crystal	case	method	lowest Wiberg bond order from Ca to the ligand's carboxyl O	highest Wiberg bond order from Ca to the ligand's carboxyl O	lowest Wiberg bond order from Ca to water	highest Wiberg bond order from Ca to water
[Ca(C3H3O4)(H2O)6]+ in aqueous media	dodecahedral, singlet, ligand bound by 2 carboxyl O, protonated at carboxyl O; ligand, in any protonation state: malonate	ωB97M-V/SMD//B3LYP-D4 with no outer waters	0.05	0.06	0.05	0.06